kesterite Cu2ZnGeTe4, phosphorus at the copper position (site 2 of 2), 1 out of 8 | optPBE-vdW | calculated HOMO-LUMO gap 0.000 eV
ordered Ge2.5Si4.5C (Cm) | PBEsol | calculated HOMO-LUMO gap 0.000 eV
MgVSiO5 (Cc), neutral antisite silicon on the vanadium sublattice, supercell of 32 atoms | r2SCANh | calculated HOMO-LUMO gap 2.238 eV | M_tot per cell 3 μB | maximum site-projected spin moment 0.842 μB
In2HfSe3 (P21/m) | LDA | calculated HOMO-LUMO gap 0.000 eV